antiperovskite Ca3SnO (Pm-3m), interstitial O, in the growth limit that most favours this defect
functional: r²SCAN with HSE06 band edges
formation energy with Fermi level in mid gap: 2.24 eV

InAlN2 (Pmc21), N vacancy, site 2a at 0 0.19 0.59, in equilibrium with the phases into which the crystal would decompose
functional: r²SCAN with HSE06 band edges
remark: further charges may be stable
formation energy with Fermi level at valence band top (charge +3): -0.17 eV
formation energy with Fermi level at valence band top (charge +2): 0.18 eV
formation energy with Fermi level at valence band top (charge +1): 0.55 eV
formation energy with Fermi level at valence band top (charge 0): 3.03 eV

(10-10)-oriented wurtzite CuH surface, outermost layer CuH, subsurface CuH, from the bulk band edges
functional: HSE06 hybrid DFT
ionization potential: 5.03 eV

AlV3O9 (C2/c), Al vacancy
functional: r²SCAN with HSE06 band edges
transition level above valence band (+3/+2): 0.49 eV
transition level below conduction band (+3/+2): 3.41 eV

ordered Hf0.5Zr0.5O2 (Pc), complex formed by Mg at the Hf position and Si at the Hf position, alloy in an ordered configuration
functional: r2SCAN meta-GGA
remark: the host may rearrange around Mg_Hf–Si_Hf(0)
metastable transition level above valence band (0/-1): 1.04 eV

GaSe (P-6m2), F on Se's site, site 2g at 0 0 0.35
functional: DD-RSH-CAM
transition level above valence band (+1/0): 0.98 eV
transition level below conduction band (+1/0): 1.23 eV
transition level above valence band (0/-1): 1.13 eV
transition level below conduction band (0/-1): 1.08 eV

Sr2Au3Ga5 (Ibam)
functional: r2SCAN meta-GGA
volume: 21.1 Å³ per atom

zircon-type HfSiO4, complex formed by P at the Si position and Y at the Hf position
functional: HSE06 hybrid DFT
remark: some electrons of P_Si–Y_Hf(-4) may be the host's own; P_Si–Y_Hf(-4) may not be converged; shallow levels aren't counted
lowest stable charge: -4 e